Simulation summary

1. a-GeSe, reaction Ge-Ge + NH3 → Ge-NH2 + H-Ge of one molecule with one Ge-Ge bond, at one 2.5 Å bond picked for a low transition state and for a low product, with the attacked Ge bonded to 3 Se and 1 Ge, and the leaving Ge to 4 Ge at angles of 82°, 107° and 112° to the bond, in the product: r2SCAN+rVV10 (remark: a learned potential made the glass) atoms-in-molecules (AIM) charge on the Ge undergoing attack 1.29 e, partial charge (Bader) on the leaving Ge 0.40 e, net atomic charge of the molecule's N from Bader analysis -1.37 e, q_Bader(transferred H) -0.31 e